DFT results

crystal  space group  case  functional  remark  result
CrCoAl5  P4/mmm  -  MVS  -  density of states within about 0.4 eV of the Fermi energy 0.332 states/eV per atom; spin polarization ratio near the Fermi energy -2.03 %; max. atomic spin moment m_s 3.389 Bohr magnetons
Fe2CoPt3  -  (010)-oriented film, about 11 Å thick ({110} on the underlying tetragonal axes), with Ru for the outermost Fe  HSE06 hybrid DFT  -  magnetic moment per atom 1.55 μB/atom
BaMgAuGe2  F222  -  MS2  -  density of states within about 0.4 eV of the Fermi energy 0.272 states/eV per atom
IrSnSe  P21/c  (100) surface, 11.8 Å film  HSE06 hybrid DFT  doubtful: it includes the strain energy of another functional's geometry  E_surf 1.18 J/m²
Sc5Bi4Se  -  (001)-oriented film, about 15 Å thick (on the ordered crystal's own axes)  r2SCAN meta-GGA  -  calculated band-gap energy 0.00 eV
La5Si2Sb  Fmmm  Va_La^{×} defect (site 1 of 3), 32-atom cell  r²SCAN+SOC  doubtful: the cells may differ in a second way, such as a distortion that only some of them made, so their differences needn't come from the stated change  density of states within about 0.4 eV of the Fermi energy 1.083 states/eV per atom
Pd2AuCu3  P4/mmm  Pt_Pd defect, 1 in 8  r2SCAN meta-GGA  -  lattice parameter a 3.045 Å; c 8.820 Å; mean distance between the dopant and its 14 nearest neighbours 2.767 Å; ΔV_atom/V_atom 0.078 %
BaSrAg4Sn2S4Se4  P2  -  PET-OMAD-S (machine-learned potential)  -  bulk modulus K 38 GPa